Computed values

Compound & Symmetry & System & Method & Remark & Result \\
\hline
ZnSe (zinc monoselenide) & - & cobalt substituting for zinc & DFT-r2SCAN & - & Bader charge of the Co atom (defect charge 0) 0.84 e; Bader charge of the Co atom (defect charge -1) 0.54 e \\
gas-phase negative-ion formation process CuS + e⁻ → S⁻ + Cu & - & - & PBE0-D3(BJ)//ωB97X-D3(BJ) & not checked against measurements & thermochemical threshold energy at 0 K 0.81 eV \\
InGaZnO4 & P2/m & Tc on Ga's site, Ga and Zn ordered in rows, charge +2, spin 1, about Cs symmetry, nucleus: Zn with 4 O at 1.93 to 2.05 Å, 3.29 Å from the atom with the most spin, mean of 2 alike & DD-PBE0 on HSE06 geometries & the isotropic part lacks core polarization & isotropic ⁶⁷Zn hyperfine coupling a 3.72 MHz; axial ⁶⁷Zn hyperfine coupling b (A∥ = a + 2b) 0.24 MHz \\
W(110) (clean surface) & - & reaction [CHO2]* + Hf(NMe2)4 → NMe2* + [CHO2]Hf(NMe2)3* (Hf(NMe2)4 = tetrakis(dimethylamido)hafnium) at a full inhibitor layer of HCOOH (bound by HCOOH → CHO2* + ½ H2; 7.4 per nm²), lateral cell area: 1.48 nm² & rev-vdW-DF2//r2SCAN+rVV10 & not checked against measurements; from a constrained structure, not a true saddle & transition-state energy (relative to the separated reactants) 4.30 eV; activation barrier (from the adsorbed state) 5.28 eV \\
Sn in place of one Ni atom in the top plane of the ferromagnetic Ni(111) surface & - & - & RPBE on rescaled rev-vdW-DF2 geometries & the same calculation in rev-vdW-DF2 missed its lab check on pure metals & substitution energy (Sn taken from solid α-Sn, Ni returned to ferromagnetic solid Ni) -1.39 eV; segregation energy (from the like site 4.0 Å deep, negative if this site is favored) -1.45 eV \\
methylated a-SiO$_2$ slab modeling SiOCH, bearing 2.8 Si-CH$_3$ groups and 1.4 OH groups per nm² & - & bis(ethylcyclopentadienyl)ruthenium adsorbed on a full inhibitor layer of tris(dimethylamino)(methyl)silane (bound by SiMe(NMe2)3 + H* → SiC5H15N2* + C2H7N; 0.7 per nm²), cell footprint 1.45 nm², gas pressure set to 10 Pa & transition-state theory on optB88-vdW//r2SCAN+rVV10 & not checked against measurements; one patch of a glass that a learned potential made; the slab may have a lower form; with estimated vibrations & log10 of the equilibrium fractional coverage by the intact molecule, ignoring reactions (250 °C) -6.3 \\
gas-phase reaction Mo(OEt)4 → Mo(OH)(OEt)3 + C2H4 & - & - & transition-state theory on PBE0-D3(BJ) & not checked against measurements & log10 of the high-pressure rate constant in s⁻¹ (200 °C) -14.1; log10 of the high-pressure rate constant in s⁻¹ (300 °C) -9.2; log10 of the high-pressure rate constant in s⁻¹ (400 °C) -5.8 \\
reaction Ru(cyclo[CH2CHCHCHCHCH])(cymene)* → Ru(cymene)* + cyclo[CH2CHCHCHCHCH]* on Ru(10-11) & - & cymene: p-cymene & rev-vdW-DF2 & this method puts whole depositions too far uphill & reaction energy (each species adsorbed separately) -0.47 eV \\
lutetium-doped AlN, hexagonal BN-like polymorph with planarity enforced, 41.7% cation-site doping & - & no applied stress, one SQS realization with cell contents Al$_{28}$Lu$_{20}$N$_{48}$ & r2SCAN+rVV10 & not checked against measurements & energy relative to the wurtzite phase 127.6 meV per formula unit \\
4-atom Cu cluster on bare bixbyite In2O3(111) & - & most stable structure located, not reacted with the substrate & DFT-PBEsol & the same calculation in r2SCAN+rVV10 missed its lab check; rests on an intact structure that is metastable against reacting with the surface & energy to split into adsorbed clusters of 2 and 2 atoms 1.52 eV \\
gas-phase dissociative electron attachment e⁻ + ZnCl(NEt2) → ZnCl⁻ + NEt2 & - & - & r2SCAN-D4//ωB97X-D3(BJ) & not checked against measurements & thermochemical threshold energy at 0 K 0.74 eV \\
4H-carborundum & #186 & boron substituting for carbon neighboring nitrogen substituting for carbon, 4H polytype, charge +1, spin 1/2, on the hexagonal site of C and the quasi-cubic site of C, about C1 symmetry, nucleus: N with 4 Si at 1.89 to 1.91 Å, part of the defect, 3.09 Å from the atom with the most spin & r2SCAN on HSE06 geometries & - & quadrupole coupling eQVzz/h of ¹⁴N -0.31 MHz; net spin on the atom (in its Voronoi cell) 0.004 electrons \\
the 180° domain wall on (10-10) in wurtzite BeO & - & the zigzag inversion boundary IDB*, at -2% biaxial strain across the polar axis & DFT-PBEsol & not checked against measurements & wall energy 244.1 mJ/m²; barrier for the whole wall to move one step 558.6 mJ/m²; change in polarization across the wall 260.5 μC/cm² \\
scission of CH$_3$NCH* into CH$_3$NC* and H* on Si-terminated MnP-type RhSi(011) (cell axes ordered b < a < c) & - & - & rev-vdW-DF2 & not checked against measurements & reaction energy (each species adsorbed separately) 0.63 eV \\
nitrogen substituting for oxygen in amorphous indium gallium zinc oxide (In:Ga:Zn = 1:4:1) & - & O site, pre-defect bonds to Ga of 1.83/1.92/2.15 Å, E$_F$ = E$_C$, vs. ½N$_2$ and ½O$_2$ & DD-PBE0 & a learned potential made the glass; not checked against measurements, and a related check on crystals missed; a single hole may be bound too weakly; one site in one model & formation energy (charge 0) 4.67 eV \\
amorphous Si3N4 with 4.3 NH2 and 4.3 NH per nm² & - & (cyclopentadienyl)tris(dimethylamido)hafnium adsorbed on a full inhibitor layer of acetic acid (bound by AcOH + NH2* → C2H3O2* + NH3; 4.3 per nm²), 1.16 nm² cell & optB88-vdW//r2SCAN+rVV10 & not checked against measurements; one patch of a glass that a learned potential made; the slab has a lower form & molecular adsorption energy (negative if bound) -1.14 eV \\
Si(001) with an overlayer of SiO$_2$ & - & O atom (bonded to 1 H at 0.98 Å and 1 Si at 1.60 Å with an angle of 122°; 3.2 Å from the defect's centre; 3.9 Å into the amorphous SiO2 from the interface) at a Si dangling bond (backed by three O) with added NH2 (charge 0; 2.7 Å into the amorphous SiO2 from the interface) in a stack & r2SCAN ΔSCF on HSE06 geometries & atoms' shifts narrowly missed their lab check; one small model of the interface & core-level O 1s binding-energy shift (relative to the mean line inside the amorphous SiO2 without the defect) -0.58 eV \\
gaseous GeCl3I⁻ & - & doublet, anion of: trichloroiodogermane & ωB97X-D3(BJ) & - & zero-point energy 0.103 eV; lowest harmonic wavenumber 41 cm-1; highest harmonic wavenumber 363 cm-1 \\
gaseous GeO(OH) & - & name: hydroxooxogermanium & ωB97M-V//ωB97X-D3(BJ) & - & change in the anion's energy on relaxing from the neutral's geometry -0.23 eV \\
oxygen interstitial in an amorphous HfO$_2$ capacitor stack with TaN(001) electrodes and 4.8 additional O atoms per nm² & - & embedded 3.2 Å in the electrode at interface 1, 8.0×10¹³ cm⁻² & DFT-r2SCAN & one site in one model & length of the O atom's shortest bond, to Ta 1.99 Å; Bader charge of the O atom -1.27 e \\
SiH(NMe2)3 adsorbed on bare Ge(100), with buckled dimers (p(2×2)) & - & not dissociated, surface concentration 0.78E14 cm-2 & RPBE-D3//r2SCAN+rVV10 & the same calculation in r2SCAN+rVV10 missed its lab check & adsorption energy (negative if bound) -0.95 eV \\
gaseous trihydrido(trimethylamine)aluminium (AlH3(NMe3)) & - & Al atom (bonded to 3 H and N), isolated-molecule calculation & r2SCAN on r2SCAN+rVV10 geometries & - & Bader charge of Al (ground state) 2.21 e; Bader charge of Al (with the core hole, counting its charge) 2.20 e \\
PdPb$_2$ & #140 & DFT-r2SCAN optimised crystal structure & LAK & - & product ρλ of resistivity and mean free path (constant mean free path, along a) 11.9 ×10⁻¹⁶ Ω m²; product ρλ of resistivity and mean free path (constant mean free path, along c) 13.3 ×10⁻¹⁶ Ω m²; product ρλ of resistivity and mean free path (constant mean free path, from the conductivity's mean over directions) 12.3 ×10⁻¹⁶ Ω m² \\
bilayer of α-In2Se3-type Ga2Se3 (fourfold side up) on α-In2Se3-type Ga2Se3 (fourfold side down) in AbBcA CaBbC stacking & - & stacking sequence read from the bottom up, capital letters denote anions & rev-vdW-DF2 & not checked against measurements & interlayer shear mode of rigid layers 11.3 cm-1; interlayer breathing mode of rigid layers 23.0 cm-1 \\